First-principles data

CdTe (space group F-43m), in tension along [100], other stresses relaxed; r2SCAN (remark: past the first instability in r2SCAN); bond distance r_Cd–Te (bond with the largest elongation, ε_tensile = 30%): 3.002 Å